Simulation summary

We ran LDA on MnMo5 [Cmmm, orthorhombic] (remark: not the ground state) and found that its magnetization M is 0.0 μB per atom.